First-principles data

Q: What does SevenNet-0 (machine-learned potential) give for the (010) surface plane of Ta2VC3 (space group Immm) (slab thickness = 8.7 Å)?
A: The surface energy per unit area is 1.48 J/m2.